| Formula | Symmetry | Theory | Remark | Result |
|---|---|---|---|---|
| tetragonal TaMn3Ni12 | No. 123 | DFT (r2SCAN) | - | stiffness matrix element C11 285 GPa; stiffness matrix element C12 156 GPa; stiffness matrix element C13 154 GPa; stiffness matrix element C33 267 GPa; stiffness matrix element C44 136 GPa; stiffness matrix element C66 140 GPa |
| tetragonal Ho3PON4 | No. 140 | r2SCAN shifted to the HSE06 gap | - | long-wavelength limit of the optical refractive index n_∞ 2.41; electronic part of the relative permittivity (ε_el) 5.79; n at 589 nm 2.49; Δn(λ → ∞) 0.012; birefringence Δn at 589 nm 0.021; ν_d 23 |
| monoclinic RaUBr6 | No. 9 | r2SCAN+rVV10 | - | U local moment 1.94 μ_B |
| Hf3ZrN | Cm | DFT (r2SCAN) | - | heat of formation -0.81 eV atom⁻¹ |
| Cu2Hg2SF6 | Fd-3m | DFT (r2SCAN) | - | first-neighbor distance r(Cu–F) 2.03 Å; first-neighbor distance r(Hg–S) 2.33 Å |
| orthorhombic BaZnSe2 | No. 26 | hybrid DFT (HSE06) | - | computed energy gap 1.99 eV |
| trigonal Y3Ag2Ga | No. 164 | DFT (r2SCAN) | - | 4d orbital population per Y atom (occupied states) 2.1; E_F-referenced center of mass of the occupied Y 4d partial DOS -2.09 eV; 4d orbital population per Ag atom (occupied states) 9.7; E_F-referenced center of mass of the occupied Ag 4d partial DOS -5.33 eV; 4s orbital population per Ga atom (occupied states) 1.2; E_F-referenced center of mass of the occupied Ga 4s partial DOS -6.37 eV |
| orthorhombic TeS2 | No. 60 | r2SCAN+rVV10 | elastically unstable | stiffness matrix element C11 21.5 GPa; stiffness matrix element C12 11.2 GPa; stiffness matrix element C13 12.2 GPa; stiffness matrix element C22 24.5 GPa; stiffness matrix element C23 8.8 GPa; stiffness matrix element C33 87.8 GPa |
| orthorhombic CaCl2·H2O | No. 62 | hybrid DFT (HSE06) | - | computed energy gap 6.75 eV |
| NaOsCl6 | R-3 | r2SCAN+rVV10 | - | computed energy gap 1.06 eV |
| YGe2NbO8 | I-4m2 | DFT (r2SCAN) | - | atomic volume 11.9 Å³/atom |
| orthorhombic SrMn6Ge6 | No. 65 | DFT (r2SCAN) | - | slope of ln(magnetic moment) vs. ln(volume) 1.06; modulus of hydrostatic compression 54.5 GPa |